Within RPBE on rescaled r2SCAN geometries, a free-standing (111) slab, 0.18 nm thick, of Mo [Im$\bar{3}$m] (2 atomic layers) (remark: not checked against measurements) is found to have an energy per atom relative to the bulk crystal at 0 K of 3.199 eV/atom and a (E − E$_{bulk}$)/A at 0 K (A the nominal surface area) of 2.94 J/m^2.

Within DFT-r2SCAN, a free-standing (110) slab, 0.23 nm thick, of Nb [Im$\bar{3}$m] (1 atomic layer) (remark: not checked against measurements) is found to have an energy per atom relative to the bulk crystal at 0 K of 2.669 eV/atom and a (E − E$_{bulk}$)/A at 0 K (A the nominal surface area) of 2.74 J/m^2.